Calculated properties

Crystal, Case, Functional, Remark, Result
3C-SiC (F-43m) with Mg on 6.25% of the Si sites (3.0×10²¹ cm⁻³), "periodic array of neutral dopants, at the undoped r2SCAN lattice, no spin-orbit coupling", HSE06 on r²SCAN geometries, not checked against measurements; its carriers are neither clearly free nor bound; the valence band edge is ill-defined, "calculated centroid of the lowest minority-spin in-gap impurity band above the VBM 0.46 eV; calculated lowest minority-spin in-gap impurity band, lower edge relative to the valence band maximum 0.25 eV; calculated top of the lowest impurity band in the minority-spin channel in the band gap, measured from the valence band maximum 1.10 eV; fractional occupancy of the lowest in-gap impurity band in the minority spin channel 93 %; Mg contribution to the lowest impurity band within the band gap, minority-spin channel 7 %; contribution from atoms neighbouring the Mg impurity to the lowest-lying minority-spin defect band in the gap 52 %"
"Cd-substituted cubic BN (F-43m) ([Cd] = 5.3×10²¹ cm⁻³, 6.25% of B sites)", "periodically repeated neutral dopants, lattice constants fixed at the undoped r2SCAN values, no SOC", DFT-r2SCAN, not checked against measurements; its carriers are neither clearly free nor bound; the valence band edge is ill-defined, "calculated centroid of the lowest minority-spin in-gap impurity band above the VBM 0.19 eV; calculated lowest minority-spin in-gap impurity band, lower edge relative to the valence band maximum -0.02 eV; calculated top of the lowest impurity band in the minority-spin channel in the band gap, measured from the valence band maximum 0.94 eV; fractional occupancy of the lowest in-gap impurity band in the minority spin channel 96 %; Cd contribution to the lowest impurity band within the band gap, minority-spin channel 25 %; contribution from atoms neighbouring the Cd impurity to the lowest-lying minority-spin defect band in the gap 47 %"